At the PBEsol on HSE06 geometries level, a Hf–vacancy defect pair (Hf_Ge–V_O) in alpha-quartz GeO2 (charge +1, spin 1/2, about C1 symmetry, nucleus: O with 2 Ge at 1.73 to 1.77 Å, 1.77 Å from the atom with the most spin) (remark: this charge is never the stable one) shows an isotropic ¹⁷O hyperfine coupling a of -105 MHz, an axial ¹⁷O hyperfine coupling b (A∥ = a + 2b) of -12.1 MHz, a quadrupole coupling eQVzz/h of ¹⁷O of -7.81 MHz and a net spin on the atom (in its Voronoi cell) of 0.085 electrons.
At the HSE06 level, a Hf–Mg defect pair (Hf_Zr–Mg_Zr) in monoclinic ZrO2 (charge -1, spin 1/2, about C1 symmetry, nucleus: O with 1 Hf at 2.05 Å and 2 Zr at 2.08 to 2.21 Å, 2.68 Å from the atom with the most spin) (remark: this charge is never the stable one) shows an isotropic ¹⁷O hyperfine coupling a of -12.1 MHz, an axial ¹⁷O hyperfine coupling b (A∥ = a + 2b) of -9.39 MHz, a net spin on the atom (in its Voronoi cell) of 0.053 electrons, a net s spin on the atom (in its PAW sphere) of 0.002 electrons and a net p spin on the atom (in its PAW sphere) of 0.048 electrons.